{"compound": "Hg3S2Se", "space_group": "P-4m2", "method": "GGA-PBEsol", "volume [Å³ per atom]": 26.5}
{"compound": "Al2Li2Se3Te", "space_group": "C2", "method": "r2SCAN+D3(BJ)-ATM", "conduction-band effective mass [m_e]": 0.37}